DFT results

PBE gives tetragonal FeAl<sub>2</sub> in I4/mmm (lattice fixed to that of RuAl<sub>2</sub>) a bulk modulus of 96 GPa.
PBE gives Ti2Ag in I4/mmm a density of states within about 0.2 eV of the Fermi level of 0.769 states/eV per atom and a mean Fermi velocity of 3.070 10⁵ m/s.
r²SCANh gives cubic Tl<sub>3</sub>TaSe<sub>4</sub> (thallium tantalum selenide) in I-43m (lattice fixed to that of Tl<sub>3</sub>VSe<sub>4</sub>) a theoretical band gap of 2.59 eV.
LDA+U predicts that La2AlFeO6 in P4/mmm has a density of states within about 0.2 eV of the Fermi level of 0.032 states/eV per atom, a spin polarisation near the Fermi level of -3.59 % and a largest spin moment on one atom of 4.298 μB.
PBE gives Mn2AlSb in P21 a mean distance from the Sb site to its 7 nearest neighbours of 2.665 Å.
rev-vdW-DF2 gives monoclinic PtReS<sub>4</sub> in P2/m a mean distance from the Re site to its 6 nearest neighbours of 2.397 Å.
PBE predicts that TaMo3N4 in R-3m has a density of states within about 0.2 eV of the Fermi level of 0.663 states/eV per atom.
PBEsol predicts that KLiH2S2 in P-4m2 (remark: without LO-TO splitting) has a highest zone-center phonon of 2529 cm-1.
PBE predicts that cubic Sn<sub>3</sub>Bi<sub>2</sub> in Pn-3m (uniaxially strained by +1.5% along [111]) has a lattice constant a of 7.320 Å, a density of 6.558 g/cm³, a mean distance to the nearest neighbour of 3.168 Å, a shortest distance from Bi to its first shell of neighbours of 3.167 Å, a longest distance from Bi to its first shell of neighbours of 3.176 Å and a mean transverse strain of -0.795 %.
PBE gives trigonal Zn<sub>6</sub>S<sub>4</sub>SeTe in P3m1 a volume of 22.0 Å³/atom.
LDA predicts that monoclinic CoNiSi<sub>4</sub> in C2/m ((001)-plane biaxial strain: +1%) has an energy relative to the unstrained cell of 2.004 meV/atom and a mean in-plane stress, positive in tension of 2.761 GPa.
PW91 predicts that orthorhombic InGa<sub>3</sub>P<sub>3</sub>Sb in Pmm2 has a density of states within about 0.2 eV of the Fermi level of 0.019 states/eV per atom.